{"formula": "dried a-SiO2 with strained, exposed Si atoms and 1.4 free OH groups per nm²", "case": "Al atom (in C2H6Al; bonded to 2 C, and to 2 O of the surface) of the adsorbed product of the step O-H* + AlMe3 → O-AlMe2* + CH4, surface coverage 0.69 nm⁻²", "xc": "r2SCAN+rVV10", "remark": "one small patch, and a learned potential made the glass; the surface is metastable, as it has a lower form; the product may have lower forms", "shortest bond length Al-C [Å]": 1.95, "longest bond length Al-C [Å]": 1.96, "shortest bond length Al-O (to the surface) [Å]": 1.74, "longest bond length Al-O (to the surface) [Å]": 2.19, "height above the adsorbate-free surface's top heavy atom [Å]": -0.9}
{"formula": "wurtzite AlN", "sg": "P6_3mc", "case": "sulfur–vacancy complex (S(N)–V(Al)), charge 0, spin 1, about Cs symmetry, nucleus: Al with 4 N at 1.87 to 1.89 Å, 1.88 Å from the atom with the most spin, mean of 2 alike", "xc": "DD-PBE0 on HSE06 geometries", "remark": "the isotropic part lacks core polarization", "isotropic ²⁷Al hyperfine coupling a [MHz]": -14.0, "axial ²⁷Al hyperfine coupling b (A∥ = a + 2b) [MHz]": 0.65}
{"formula": "single Zr adatom at a square-microfacet (A-type) step on the Ru(0001) surface", "xc": "transition-state theory on PBEsol", "remark": "the same calculation in r2SCAN+rVV10 missed its lab check on barriers; the prefactor is assumed, and may be tenfold off", "rate per path of descending the step by exchange (25 °C) [s⁻¹]": 120000, "rate per path of descending the step by exchange (100 °C) [s⁻¹]": 3.6e+06, "rate per path of descending the step by exchange (250 °C) [s⁻¹]": 1.7e+08, "rate per path of descending the step by exchange (400 °C) [s⁻¹]": 1.4e+09}
{"formula": "InGaZnO4", "sg": "P2/m", "case": "Sn on Ga's site next to a vacancy of In, with its cations ordered, on the In site with 6 O neighbours at a mean 2.19 Å, net spin 1 μB at charge -1 and 0 μB at charge -2", "xc": "hybrid DFT (HSE06)", "remark": "the same atoms are lower as another defect; such barriers missed their lab check, and real ones can be far lower", "classical capture barrier from the configuration-coordinate curves (electron capture at charge -1) [eV]": 0.07}